Computed values

BaCa2Bi2 (P-3m1) by r2SCAN and r2SCAN+rVV10 -> electronic dielectric constant 7.83, ε0 − ε∞ 5.36, index of refraction (n) 2.80, linear birefringence 0.071, optical reflectivity at photon energies below Eg 0.224, electronic polarisability 33.3 Å³ per formula unit
C10H12Nd2O14 (P-1) by r2SCAN and r2SCAN+rVV10 -> electronic dielectric constant 2.71, ε0 − ε∞ 2.36, index of refraction (n) 1.65, linear birefringence 0.077, optical reflectivity at photon energies below Eg 0.060, electronic polarisability 32.0 Å³ per formula unit